Calculated properties

Q: What does r²SCAN0 give for C6H14P4O4Te2 (P-1)?
A: The calculated band-gap energy is 1.96 eV.